Calculated properties

According to PBE, the Be₃S₄Se₂Zn₃(0 1 0) surface (Cm) (11.2 Å thin film) has a mean distance to the nearest neighbour of 2.159 Å, a distance between the film's outermost nuclei of 9.732 Å and a shortest distance between two atoms of 2.026 Å.
At the PBE level, a sheet of MgSnI4Br2 shows a mean distance to the nearest neighbour of 2.789 Å, a height between the outermost atoms of 3.462 Å, a lattice constant a of 7.156 Å, a lattice constant b of 12.52 Å, a mean distance from Br to its 2 nearest neighbours of 2.701 Å and a mean distance from I to its 2 nearest neighbours of 2.918 Å.
At the PBE level, the (112̄0) surface plane of AlN (aluminum nitride) (9.4 Å thin film) shows a mean distance to the nearest neighbour of 1.852 Å, a distance between the film's outermost nuclei of 7.803 Å and a shortest distance between two atoms of 1.796 Å.
According to PBEsol, the (1 0 1) surface plane of Cu₂TlSe₂ (copper thallium selenide) (I4/mmm) (11.0 Å thin film) has a mean distance to the nearest neighbour of 2.545 Å, a distance between the film's outermost nuclei of 10.29 Å and a shortest distance between two atoms of 2.311 Å.
According to PBEsol, the (1 0 0) surface plane of Ca₂SnO₄ (calcium orthostannate) (Pbam) (8.6 Å thin film) has a mean distance to the nearest neighbour of 2.125 Å, a distance between the film's outermost nuclei of 8.096 Å and a shortest distance between two atoms of 1.985 Å.
According to PBE, the (1 1 0) surface plane of MnFePtGa intermetallic (F4̄3m) (4.2 Å thin film) has a mean distance to the nearest neighbour of 2.590 Å, a distance between the film's outermost nuclei of 2.731 Å and a shortest distance between two atoms of 2.571 Å.
According to r2SCAN+D3(BJ), a 2D slab of PtSSe₅Sn₂ (Cm) (1 layer thick) has a mean distance to the nearest neighbour of 2.504 Å, a height between the outermost atoms of 3.012 Å, a lattice constant a of 6.476 Å and a lattice constant b of 11.23 Å.
According to PBE+D3(BJ), a 2D slab of FeTaSe₄ (iron tantalum selenide) (Cm) (1 layer thick) has a mean distance to the nearest neighbour of 2.444 Å, a height between the outermost atoms of 3.378 Å, a lattice constant a of 3.385 Å and a lattice constant b of 5.589 Å.